Computed values

At the rVV10 level, ZrMoSe2Te2 (P3m1, trigonal) shows a lowest optical phonon at the zone centre (negative if imaginary) of 27.21 cm⁻¹. According to optB88-vdW, HgZn2CdTe4 (Pm, monoclinic) has a mean electron mass of 0.03 m_e. At the HSEsol level, Ba2MoCuN (P4/mmm) (remark: doubtful) shows a volume of 25.7 Å³/atom. According to HSE06 hybrid DFT, Zr2InN (R-3m) (remark: doubtful: it includes the strain energy of another functional's geometry) has an energy of formation of -1.18 eV/atom. At the PET-OMat-S (machine-learned potential) level, In4GaAsSb4 (Imm2, orthorhombic) (+2.4% (001) biaxial strain) shows a volume of 34.5 Å³/atom. At the mBEEF level, LaPt2Al (R-3m, rhombohedral) shows a density of states within about 0.2 eV of the Fermi level of 0.541 states/eV per atom and a mean Fermi velocity of 5.420 10⁵ m/s. According to DFT (PBEsol), RuPtO4 (Cmmm, orthorhombic) (under 2 GPa) has a lowest optical phonon at the zone centre (negative if imaginary) of 77.65 cm⁻¹. According to DFT (PBEsol), LuGe2TaO8 (I-4, tetragonal) has a birefringence (extraordinary less ordinary index) of -0.094. At the r2SCAN+D3(BJ) level, AlPSiSe (P3m1, trigonal) shows a density of 3.046 g/cm³, a mean distance to the nearest neighbour of 2.349 Å, a lattice constant a of 3.621 Å, a lattice constant c of 7.921 Å and a mean distance from the P site to its 3 nearest neighbours of 2.303 Å. According to optB88-vdW, Hf2Sn (Cmmm) has a density of states within about 0.2 eV of the Fermi level of 0.701 states/eV per atom. According to HSE06 hybrid DFT, YScCu2Ga2 (P-3m1, trigonal) (under 3 GPa) has a density of states within about 0.2 eV of the Fermi level of 0.318 states/eV per atom. At the PET-MAD-S 1.6 (machine-learned potential) level, Rb4MgP2 (R-3m, rhombohedral) shows a lowest optical phonon at the zone centre (negative if imaginary) of 37.49 cm⁻¹, a mean lattice thermal conductivity at 300 K of 0.612 W/(m K), a lattice thermal conductivity across the c axis at 300 K of 0.674 W/(m K), a lattice thermal conductivity along the c axis at 300 K of 0.486 W/(m K) and a mean lattice thermal conductivity at 300 K with a single isotope of each element of 0.613 W/(m K).